Computed values

With PBE, we obtain for the (101) surface plane of CoTa$_2$ (I4/mcm, tetragonal) (7.7 Å film) a work function of 4.3 eV.

Calculations on the (010) surface plane of NbSb$_2$ (C2/m, monoclinic) (7.2 Å film) with WC (remark: doubtful: it includes the strain energy of another functional's geometry) yield a surface energy of 1.5 J/m².

Calculations on a sheet of InTe (P63/mmc) (2 layers) with HSE06@PBE yield an ionization potential of 5.3 eV.

Calculations on the (101) surface of W2B (I4/mcm) (3.6 Å film) with PBE yield a density of states within about 0.2 eV of the Fermi level of 0.709 states/eV per atom.